First-principles data

| crystal | space group | functional | remark | ΔE_mix vs. Cmm2 HfZr2TiO8 and Cmm2 HfV2TiO8 [meV per atom] |
|---|---|---|---|---|
| HfZrVTiO8 | Cmm2 | PBEsol+U | doubtful: it includes the strain energy of another functional's geometry | 15.02 |